Calculated properties

Within HSE06, hydrogen-occupied oxygen vacancy (one H) in a-In-Ga-Zn-O, metal atomic ratio In:Ga:Zn = 3:1:1 (averaged over 5 sites with In2Zn2 surroundings) (remark: a learned potential made the glass; not checked against measurements) is found to have a reaction energy per H for filling the vacancy from H2 gas (negative = favorable), charge state 0 when empty and +1 when filled, Fermi level at the CBM of -0.91 eV and a reaction energy per H for filling the vacancy from H2 gas (negative = favorable), charge state +2 when empty and +1 when filled, Fermi level at the CBM of -0.37 eV.
Within r²SCAN, an O vacancy occupied by two H in amorphous In-Ga-Zn oxide with In:Ga:Zn = 3:2:1 (site-averaged value) (remark: a learned potential made the glass; not checked against measurements) is found to have a reaction energy per H for filling the vacancy from H2 gas (negative = favorable), charge state 0 when empty and 0 when filled, Fermi level at the CBM of 0.11 eV and a reaction energy per H for filling the vacancy from H2 gas (negative = favorable), charge state +2 when empty and 0 when filled, Fermi level at the CBM of 0.34 eV.